Simulation summary

La4Zn2O (space group I4/mmm) was studied in HSE12, where its calculated bandgap equals 0.00 eV. The (100) surface of scandium manganese silicide (ScMnSi) (space group #129) (5.6 Å thin film) was studied in r²SCAN, where its calculated bandgap equals 0.00 eV. Within HSE06, barium magnesium gold silicide (BaMgAuSi2) (space group #22) is found to have a calculated bandgap of 0.00 eV. 3R-MoS2 was studied in PBEsol+DMFT, where its calculated bandgap equals 0.89 eV. Within LDA, the (10-11) surface of MgHfO3 (space group R-3) (8.7 Å film) is found to have a calculated bandgap of 3.53 eV. Within rev-vdW-DF2, PbSSeTa (space group #12) is found to have a calculated bandgap of 0.00 eV. A (100) film of barium nickel silicide (BaNi2Si) (≈10 Å thick, Ba → Sr substitution at the outermost Ba sites) was studied in HSE06, where its calculated bandgap equals 0.00 eV. Within HSE06, Sr4O3F2 (space group C2/m) is found to have a calculated bandgap of 4.71 eV. The (11-20) surface of hafnium tantalum boride (HfTaB4) (space group #191) (4.7 Å thin film) was studied in rMS-RPBEl, where its calculated bandgap equals 0.00 eV. Ta2Au (space group Fmmm) was studied in r2SCAN+D3(BJ)-ATM+SOC, where its calculated bandgap equals 0.00 eV. A (001) film of Zn3In (about 8 Å thick, with Al for the outermost In) was studied in HSE06, where its calculated bandgap equals 0.00 eV. Within GW (G₀W₀@r2SCAN), a sheet of Ge2SeTe (space group Pmc21) (1 layer) is found to have a calculated bandgap of 1.59 eV. Within vdW-DF2, a (11-20) film of platinum iron oxide (PtFeO2) (thickness t ≈ 8 Å (ordered-cell indices), Cr substitution at the outermost Fe sites) is found to have a calculated bandgap of 0.00 eV. A (110) film of gold silicide (Au4Si) (≈8 Å thick, Au → Cu substitution at the outermost Au sites) was studied in HISS+SOC, where its calculated bandgap equals 0.15 eV. intermetallic Ta2Co3Ni3Al4 (space group #139) was studied in vdW-DF, where its calculated bandgap equals 0.00 eV. Within HSE12s, a sheet of zirconium niobium sulfide (Zr3NbS8) (space group #166) (2 ML) is found to have a calculated bandgap of 0.00 eV. Within HSE06, Ta2Mo2C3 (space group C2/m) is found to have a calculated bandgap of 0.00 eV. Within HSE12, the (0001) surface of sodium scandium bromide (Na3ScBr6) (space group #163) (6.5 Å thin film) is found to have a calculated bandgap of 5.46 eV. The (100) surface of tantalum tungsten carbide (Ta4WC5) (space group #12) (18.0 Å thin film) was studied in vdW-DF-cx, where its calculated bandgap equals 0.00 eV. The (110) surface of intermetallic TiV2Mo (space group #225) (6.5 Å thin film) was studied in r²SCAN, where its calculated bandgap equals 0.00 eV. Within PBEsol+D3, the (10-11) surface of magnesium zinc nitride (MgZn2N2) (space group #164) (7.7 Å thin film) is found to have a calculated bandgap of 0.53 eV. The (001) surface of intermetallic Y4CoPd (space group #15) (7.6 Å thin film) was studied in r²SCAN, where its calculated bandgap equals 0.00 eV. Within GGA-PBEsol, intermetallic Ti4Al3 (space group #176) is found to have a calculated bandgap of 0.00 eV. Within HISS, intermetallic Ir2Ni (space group #71) is found to have a calculated bandgap of 0.00 eV. Within HSE03, a sheet of hafnium tantalum selenide (HfTaSe) (space group #129) (2 ML) is found to have a calculated bandgap of 0.00 eV. calcium magnesium fluoride (CaMgF4) (space group #15) was studied in LDA, where its calculated bandgap equals 6.60 eV. tantalum arsenide (Ta3As) (space group #82) was studied in HSE06, where its calculated bandgap equals 0.00 eV. Within r²SCAN, the (110) surface of Hf2FePtSb2 (space group I-42d) (8.8 Å film) (remark: doubtful: so small a gap may close between the k-points) is found to have a calculated bandgap of 0.08 eV. The (110) surface of intermetallic ScPd (space group #63) (9.4 Å thin film) was studied in HSEsol, where its calculated bandgap equals 0.00 eV. As measured, bulk ScPd (CsCl type, Pm-3m) has a band gap of 0 eV (a metal, no gap). The (11-20) surface of intermetallic CoCu (space group #166) (7.4 Å thin film) was studied in r²SCAN, where its calculated bandgap equals 0.00 eV. intermetallic ScZr2Fe (space group #62) was studied in LDA, where its calculated bandgap equals 0.00 eV. Within GGA-PBEsol, intermetallic MgLu3Rh3Zn2 (space group #38) is found to have a calculated bandgap of 0.00 eV.